{"formula": "AlB3N4", "sg": "Cm", "xc": "PBEsol on HSE06 bands with spin–orbit coupling", "electron mobility parallel to the applied stress at room temperature [cm² V⁻¹ s⁻¹]": 64.58}
{"formula": "HfSiC2", "sg": "P3m1", "case": "-0.5% uniaxial strain along [0001]", "xc": "PBEsol on HSE06 bands with spin–orbit coupling", "electron mobility parallel to the applied stress at room temperature [cm² V⁻¹ s⁻¹]": 141.9, "300 K hole mobility μp, avg. over crystal directions [cm² V⁻¹ s⁻¹]": 20.86, "hole mobility along the stress direction at room temperature [cm² V⁻¹ s⁻¹]": 14.76, "mean transverse hole mobility μh (⊥ loading axis, T = 300 K) [cm² V⁻¹ s⁻¹]": 23.91}